amorphous InGaZnO_x (In/Ga/Zn molar ratio 3/2/1), O atom (bonded to 1 In and 2 Ga; 3.19 Å from the defect) at an O vacancy holding one H (charge -1; as H on metal; the missing O was bonded to 2 In and 2 Ga; nearest metals Ga at 1.6 Å, In at 2.1 Å, Ga at 2.2 Å, In at 2.8 Å and Zn at 3.4 Å)
functional: LAK on r²SCAN geometries
remark: such values missed their lab check; a learned potential made the glass; it may ionize in a larger cell; metals trap two of the electrons, and in HSE06 such forms are almost never as stable as charge +1
¹⁷O quadrupole coupling constant (C_Q): 4.26 MHz

amorphous In-Ga-Zn oxide (In:Ga:Zn = 10:1:1), O atom (bonded to 4 In at 2.18 to 2.31 Å), defect-free, quenched sample 5
functional: r²SCAN with semicore states
remark: such values missed their lab check; a learned potential made the glass
¹⁷O quadrupole coupling constant (C_Q): 3.08 MHz

amorphous InGaZnO_x (In/Ga/Zn molar ratio 2/3/1), O atom (bonded to 1 In, 1 Ga and 1 Zn; 3.23 Å from the defect) at interstitial H (charge -1; as H on metal; nearest metals Ga at 1.7 Å, In at 2.2 Å, Ga at 2.8 Å, Zn at 2.9 Å and In at 3.0 Å)
functional: HSE06 on r²SCAN geometries
remark: such values missed their lab check; a learned potential made the glass; usually not the lowest form at this charge; includes a lasting rearrangement of the glass; the sign means little, as η is near 1
¹⁷O quadrupole coupling constant (C_Q): -5.26 MHz

amorphous Ga-Zn oxide (Ga:Zn = 1:1), O atom (bonded to 1 Ga and 2 Zn; 3.75 Å from the defect) at interstitial H (charge -1; as a hydroxyl; nearest metals Zn at 2.5 Å, Ga at 2.6 Å, Ga at 2.6 Å, Zn at 2.7 Å and Zn at 2.9 Å)
functional: LAK on r²SCAN geometries
remark: such values missed their lab check; a learned potential made the glass; metals trap two of the electrons
¹⁷O quadrupole coupling constant (C_Q): 5.56 MHz

amorphous InGaZnO_x (In/Ga/Zn molar ratio 1/4/1), O atom (bonded to 2 Ga and 1 Zn; 2.50 Å from the defect) at interstitial H (charge +1; as a hydroxyl; nearest metals Ga at 2.3 Å, In at 2.8 Å, Ga at 3.0 Å, Zn at 3.1 Å and Ga at 3.2 Å)
functional: LAK on r²SCAN geometries
remark: such values missed their lab check; a learned potential made the glass; includes a lasting rearrangement of the glass
¹⁷O quadrupole coupling constant (C_Q): 5.55 MHz

amorphous Ga-Zn oxide (Ga:Zn = 5:1), O atom (bonded to 3 Ga at 1.80 to 1.95 Å), defect-free, quenched sample 7
functional: r²SCAN with semicore states
remark: such values missed their lab check; a learned potential made the glass
¹⁷O quadrupole coupling constant (C_Q): 5.24 MHz

amorphous InGaZnO_x (In/Ga/Zn molar ratio 2/1/2), O atom (bonded to 1 In, 1 Ga and 1 Zn; 2.61 Å from the defect) at interstitial H (charge -1; as H on metal; nearest metals In at 1.8 Å, Zn at 1.9 Å, Ga at 2.7 Å, Zn at 2.8 Å and In at 3.6 Å)
functional: HSE06 on r²SCAN geometries
remark: such values missed their lab check; a learned potential made the glass; usually not the lowest form at this charge; includes a lasting rearrangement of the glass
¹⁷O quadrupole coupling constant (C_Q): 6.28 MHz

amorphous InGaZnO_x (In/Ga/Zn molar ratio 2/1/3), O atom (bonded to 2 In, 1 Ga and 1 Zn; 3.01 Å from the defect) at an O vacancy (charge +2; the missing O was bonded to 2 In and 2 Zn; nearest metals Zn at 2.1 Å, In at 2.3 Å, In at 2.3 Å, Zn at 2.4 Å and Zn at 3.5 Å)
functional: LAK on r²SCAN geometries
remark: such values missed their lab check; a learned potential made the glass
¹⁷O quadrupole coupling constant (C_Q): -3.07 MHz

amorphous In-Ga-O with In:Ga = 2:1, O atom (bonded to 3 In and 1 Ga; 3.00 Å from the defect) at an O vacancy (charge 0; the missing O was bonded to 1 In and 2 Ga; nearest metals Ga at 1.5 Å, In at 2.1 Å, Ga at 2.1 Å, In at 3.0 Å and In at 3.5 Å)
functional: HSE06 on r²SCAN geometries
remark: such values missed their lab check; a learned potential made the glass
¹⁷O quadrupole coupling constant (C_Q): -2.58 MHz

amorphous Ga-Zn-O with Ga:Zn = 1:5, O atom (bonded to 3 Zn; to 4 Zn without the defect; 2.97 Å from the defect) at an O vacancy holding one H (charge +1; as H on metal; the missing O was bonded to 5 Zn; nearest metals Zn at 1.9 Å, Zn at 2.3 Å, Zn at 2.3 Å, Zn at 2.4 Å and Zn at 2.7 Å)
functional: LAK on r²SCAN geometries
remark: such values missed their lab check; a learned potential made the glass; the sign means little, as η is near 1
¹⁷O quadrupole coupling constant (C_Q): -3.88 MHz

amorphous In-Zn-O with In:Zn = 5:1, O atom (bonded to 2 In and 2 Zn; 2.67 Å from the defect) at an O vacancy (charge 0; the missing O was bonded to 3 In and 1 Zn; nearest metals In at 2.1 Å, Zn at 2.1 Å, In at 2.1 Å, In at 2.4 Å and In at 3.8 Å)
functional: HSE06 on r²SCAN geometries
remark: such values missed their lab check; a learned potential made the glass; it may ionize in a larger cell
¹⁷O quadrupole coupling constant (C_Q): -2.71 MHz

amorphous InGaZnO_x (In/Ga/Zn molar ratio 1/3/2), O atom (bonded to 2 Ga and 1 Zn at 1.84 to 1.98 Å), quenched sample no. 8, free of defects
functional: LAK on r²SCAN geometries
remark: such values missed their lab check; a learned potential made the glass
¹⁷O quadrupole coupling constant (C_Q): 5.18 MHz

amorphous Ga-Zn-O with Ga:Zn = 1:2, O atom (bonded to 1 Ga and 3 Zn; 3.01 Å from the defect) at an O vacancy with one H 2.4 Å away (charge -1; as H on metal; the missing O was bonded to 1 Ga and 3 Zn; the metals nearest to the vacant site are Zn at 1.6 Å, Ga at 1.8 Å, Zn at 2.0 Å, Zn at 2.5 Å and Zn at 3.5 Å)
functional: r²SCAN
remark: such values missed their lab check; a learned potential made the glass; metals trap two of the electrons, and in HSE06 such forms are almost never as stable as charge +1
¹⁷O quadrupole coupling constant (C_Q): 1.13 MHz
electric field gradient asymmetry parameter: 0.59

amorphous In-Ga oxide (In:Ga = 1:5), O atom (bonded to 2 In and 1 Ga; 3.41 Å from the defect) at an O vacancy (charge +2; the missing O was bonded to 1 In and 2 Ga; nearest metals Ga at 2.1 Å, In at 2.3 Å, Ga at 3.1 Å, Ga at 3.5 Å and In at 3.6 Å)
functional: HSE06 on r²SCAN geometries
remark: such values missed their lab check; a learned potential made the glass
¹⁷O quadrupole coupling constant (C_Q): 6.49 MHz

amorphous In-Ga-Zn oxide (In:Ga:Zn = 1:3:6), O atom (bonded to 2 Ga and 1 Zn; 2.81 Å from the defect) at an O vacancy (charge +2; the missing O was bonded to 2 Ga and 2 Zn; nearest metals Zn at 2.1 Å, Ga at 2.5 Å, Zn at 2.5 Å, Ga at 3.3 Å and Ga at 3.3 Å)
functional: r²SCAN
remark: such values missed their lab check; a learned potential made the glass; includes a lasting rearrangement of the glass
¹⁷O quadrupole coupling constant (C_Q): 4.66 MHz
electric field gradient asymmetry parameter: 0.54

amorphous In2O3, O atom (bonded to 4 In at 2.11 to 2.26 Å) (the higher in coupling of 2 such), defect-free, quenched sample 6
functional: r²SCAN with semicore states
remark: such values missed their lab check; a learned potential made the glass
¹⁷O quadrupole coupling constant (C_Q): -0.96 MHz

amorphous InGaZnO_x (In/Ga/Zn molar ratio 4/1/1), O atom (bonded to 3 In and 1 Zn; 3.29 Å from the defect) at an O vacancy with one H 2.5 Å away (charge -1; as H on metal; the missing O was bonded to 4 In; the metals nearest to the vacant site are In at 1.9 Å, In at 2.0 Å, In at 2.0 Å, In at 2.4 Å and In at 3.7 Å)
functional: HSE06 on r²SCAN geometries
remark: such values missed their lab check; a learned potential made the glass; the structure isn't a minimum in HSE06; it may ionize in a larger cell; metals trap two of the electrons, and in HSE06 such forms are almost never as stable as charge +1; includes a lasting rearrangement of the glass
¹⁷O quadrupole coupling constant (C_Q): 3.10 MHz

amorphous InGaZnO_x (In/Ga/Zn molar ratio 4/2/3), O atom (bonded to 3 In and 1 Zn; 3.39 Å from the defect) at interstitial H (charge +1; as a hydroxyl; nearest metals In at 2.6 Å, In at 2.7 Å, In at 2.8 Å, In at 2.9 Å and Ga at 3.1 Å)
functional: LAK on r²SCAN geometries
remark: such values missed their lab check; a learned potential made the glass
¹⁷O quadrupole coupling constant (C_Q): -2.31 MHz

amorphous InGaZnO4 generated with a cooling rate of 3 K/ps, O atom (bonded to 1 In and 2 Ga; to 2 In and 1 Ga without the defect; 2.87 Å from the defect) at an O vacancy holding two H (charge +2; as one H on metal and a hydroxyl; the missing O was bonded to 2 In and 2 Zn; nearest metals In at 2.1 Å, In at 2.1 Å, Zn at 2.2 Å, Zn at 2.5 Å and Ga at 3.4 Å)
functional: r²SCAN
remark: such values missed their lab check; a learned potential made the glass
¹⁷O quadrupole coupling constant (C_Q): 4.68 MHz
electric field gradient asymmetry parameter: 0.73

amorphous In-Zn-O with In:Zn = 1:2, O atom (bonded to 2 In and 2 Zn; 2.84 Å from the defect) at interstitial H (charge -1; as H on metal; nearest metals Zn at 1.6 Å, Zn at 1.7 Å, Zn at 3.2 Å, Zn at 3.2 Å and Zn at 3.2 Å)
functional: r²SCAN
remark: such values missed their lab check; a learned potential made the glass; usually not the lowest form at this charge
¹⁷O quadrupole coupling constant (C_Q): 0.52 MHz
electric field gradient asymmetry parameter: 0.83

amorphous InGaZnO_x (In/Ga/Zn molar ratio 3/1/2), O atom (bonded to 1 In, 1 Ga and 2 Zn; 2.90 Å from the defect) at an O vacancy holding one H (charge -1; as H on metal; the missing O was bonded to 1 In and 2 Zn; nearest metals Zn at 1.8 Å, In at 1.9 Å, Zn at 1.9 Å, In at 3.1 Å and Ga at 3.5 Å)
functional: LAK on r²SCAN geometries
remark: such values missed their lab check; a learned potential made the glass; it may ionize in a larger cell; metals trap two of the electrons, and in HSE06 such forms are almost never as stable as charge +1; the sign means little, as η is near 1
¹⁷O quadrupole coupling constant (C_Q): -2.33 MHz

amorphous In-Ga-O with In:Ga = 1:2, O atom (bonded to 1 In and 2 Ga at 1.87 to 2.12 Å), quenched sample no. 3, free of defects
functional: LAK on r²SCAN geometries
remark: such values missed their lab check; a learned potential made the glass
¹⁷O quadrupole coupling constant (C_Q): 5.66 MHz

amorphous In-Ga-Zn oxide (In:Ga:Zn = 2:1:1), O atom (of a hydroxyl; neighbours Zn at 2.02 Å (which has 4 O), In at 2.11 Å (6 O); H at 0.973 Å; 0.97 Å from the defect) at interstitial H (charge -1; as a hydroxyl; nearest metals Zn at 2.6 Å, Ga at 2.7 Å, In at 2.7 Å, In at 2.7 Å and Zn at 3.1 Å)
functional: LAK on r²SCAN geometries
remark: such values missed their lab check; a learned potential made the glass; it may ionize in a larger cell; metals trap two of the electrons, and in HSE06 such forms are almost never as stable as charge +1; the sign means little, as η is near 1
¹⁷O quadrupole coupling constant (C_Q): -6.41 MHz
electric field gradient asymmetry parameter: 0.92

amorphous In-Ga-O with In:Ga = 1:1, O atom (of a hydroxyl; neighbours Ga at 1.95 Å (which has 5 O), In at 2.16 Å (5 O); H at 0.975 Å; 0.98 Å from the defect) at interstitial H (charge +1; as a hydroxyl; nearest metals Ga at 2.4 Å, Ga at 2.4 Å, In at 2.8 Å, In at 2.9 Å and Ga at 3.0 Å)
functional: HSE06 on r²SCAN geometries
remark: such values missed their lab check; a learned potential made the glass; includes a lasting rearrangement of the glass
¹⁷O quadrupole coupling constant (C_Q): -4.97 MHz
electric field gradient asymmetry parameter: 0.85

amorphous InGaZnO_x (In/Ga/Zn molar ratio 5/1/3), O atom (bonded to 3 In and 1 Zn; 3.17 Å from the defect) at interstitial H (charge -1; as a hydroxyl; nearest metals Zn at 2.6 Å, In at 2.6 Å, Ga at 2.6 Å, Zn at 2.6 Å and Ga at 2.7 Å)
functional: r²SCAN
remark: such values missed their lab check; a learned potential made the glass; it may ionize in a larger cell; metals trap two of the electrons, and in HSE06 such forms are almost never as stable as charge +1; includes a lasting rearrangement of the glass
¹⁷O quadrupole coupling constant (C_Q): 2.28 MHz
electric field gradient asymmetry parameter: 0.53

amorphous In-Zn-O with In:Zn = 2:1, O atom (bonded to 4 In; 3.82 Å from the defect) at interstitial H (charge +1; as a hydroxyl; nearest metals In at 2.6 Å, In at 2.6 Å, In at 2.9 Å, In at 3.4 Å and In at 3.5 Å)
functional: LAK on r²SCAN geometries
remark: such values missed their lab check; a learned potential made the glass
¹⁷O quadrupole coupling constant (C_Q): -1.80 MHz

amorphous InGaZnO_x (In/Ga/Zn molar ratio 1/1/2), O atom (of a hydroxyl; neighbours Zn at 2.10 Å (which has 4 O), Zn at 2.13 Å (4 O), In at 2.19 Å (5 O); H at 0.989 Å; 0.99 Å from the defect) at interstitial H (charge -1; as a hydroxyl; nearest metals Zn at 2.5 Å, Zn at 2.6 Å, Ga at 2.7 Å, In at 2.9 Å and Zn at 3.0 Å)
functional: HSE06 on r²SCAN geometries
remark: such values missed their lab check; a learned potential made the glass; metals trap two of the electrons, and in HSE06 such forms are almost never as stable as charge +1; includes a lasting rearrangement of the glass
¹⁷O quadrupole coupling constant (C_Q): -5.15 MHz
electric field gradient asymmetry parameter: 0.46

amorphous In-Zn-O with In:Zn = 1:1, O atom (bonded to 2 In and 2 Zn; 3.53 Å from the defect) at an O vacancy (charge +2; the missing O was bonded to 3 In and 1 Zn; nearest metals Zn at 1.8 Å, In at 2.5 Å, In at 2.7 Å, In at 2.7 Å and Zn at 3.0 Å)
functional: HSE06 on r²SCAN geometries
remark: such values missed their lab check; a learned potential made the glass; includes a lasting rearrangement of the glass
¹⁷O quadrupole coupling constant (C_Q): 3.29 MHz

amorphous InGaZnO_x (In/Ga/Zn molar ratio 5/1/6), O atom (bonded to 1 In and 2 Zn; 3.83 Å from the defect) at an O vacancy holding one H (charge -1; as H on metal; the missing O was bonded to 4 In; nearest metals In at 1.5 Å, In at 2.1 Å, In at 2.2 Å, In at 2.5 Å and Zn at 3.7 Å)
functional: LAK on r²SCAN geometries
remark: such values missed their lab check; a learned potential made the glass; it may ionize in a larger cell; metals trap two of the electrons, and in HSE06 such forms are almost never as stable as charge +1
¹⁷O quadrupole coupling constant (C_Q): 3.80 MHz

Ga2O3 (amorphous), O atom (bonded to 3 Ga; 2.88 Å from the defect) at an O vacancy holding one H (charge +1; as H on metal; the missing O was bonded to 3 Ga; nearest metals Ga at 2.0 Å, Ga at 2.0 Å, Ga at 2.2 Å, Ga at 3.1 Å and Ga at 3.3 Å)
functional: r²SCAN
remark: such values missed their lab check; a learned potential made the glass
¹⁷O quadrupole coupling constant (C_Q): 4.72 MHz
electric field gradient asymmetry parameter: 0.76

amorphous InGaZnO_x (In/Ga/Zn molar ratio 1/2/1), O atom (bonded to 1 In and 2 Ga; 2.54 Å from the defect) at interstitial H (charge -1; as H on metal; nearest metals Ga at 1.6 Å, Ga at 2.7 Å, Ga at 2.9 Å, Zn at 3.2 Å and Zn at 3.4 Å)
functional: LAK on r²SCAN geometries
remark: such values missed their lab check; a learned potential made the glass; usually not the lowest form at this charge
¹⁷O quadrupole coupling constant (C_Q): 4.98 MHz

amorphous In-Zn oxide (In:Zn = 1:5), O atom (bonded to 2 In and 2 Zn; to 2 In and 1 Zn without the defect; 2.39 Å from the defect) at interstitial H (charge -1; as H on metal; nearest metals Zn at 1.7 Å, In at 1.9 Å, In at 2.8 Å, Zn at 2.8 Å and Zn at 2.9 Å)
functional: LAK on r²SCAN geometries
remark: such values missed their lab check; a learned potential made the glass; usually not the lowest form at this charge
¹⁷O quadrupole coupling constant (C_Q): -4.42 MHz